DFT results

[DFT (r2SCAN)] MgZrZn (P4mm): ρ × λ (worst axis) = 74.3 ×10⁻¹⁶ Ω m²
[DFT (r2SCAN)] CoNi4Pt3 (C2/m): ρ × λ (worst axis) = 13.5 ×10⁻¹⁶ Ω m², spin polarization of the current = 38 %
[DFT (r2SCAN)] MgZr2In3 (Cmmm): ρ × λ (worst axis) = 24.1 ×10⁻¹⁶ Ω m²
[r2SCAN+rVV10] YRhBi2 (P4/nmm): ρ × λ (worst axis) = 27.5 ×10⁻¹⁶ Ω m², spin polarization of the current = 9 %
[DFT (r2SCAN)] LaCu4AsP2 (P4/nmm): ρ × λ (worst axis) = 40.0 ×10⁻¹⁶ Ω m²
[DFT (r2SCAN)] LaMn2P2 (I4/mmm): ρ × λ (worst axis) = 49.5 ×10⁻¹⁶ Ω m²
[DFT (r2SCAN)] NiRhPd (Cm): ρ × λ (worst axis) = 11.2 ×10⁻¹⁶ Ω m², spin polarization of the current = 19 %
[DFT (r2SCAN)] Hf2NiPd3Al2 (P3m1): ρ × λ (worst axis) = 21.2 ×10⁻¹⁶ Ω m²
[DFT (r2SCAN)] Mg2CuZn (P4/mmm): ρ × λ (worst axis) = 9.81 ×10⁻¹⁶ Ω m²
[DFT (r2SCAN)] ScAu2Al4 (Pnma): ρ × λ (worst axis) = 67.6 ×10⁻¹⁶ Ω m²
[DFT (r2SCAN)] HfRuAl (Cmcm): ρ × λ (worst axis) = 18.4 ×10⁻¹⁶ Ω m²
[DFT (r2SCAN)] Ir3Ga2S2 (R-3m): ρ × λ (worst axis) = 17.0 ×10⁻¹⁶ Ω m²